Simulation summary

Calculations on solid La(ptac)3(bipy) (molecular solid, P-1, 2 f.u. per primitive cell, assumed isostructural with the cerium analogue) with rev-vdW-DF2 yield a mean r(La–O) of 2.466 Å, a mean r(La–N) of 2.700 Å, a closest intermolecular O···H contact of 2.40 Å, a closest intermolecular C···H contact of 2.67 Å, a shortest intermolecular C···C distance of 3.35 Å and a closest intermolecular La···C contact of 4.06 Å.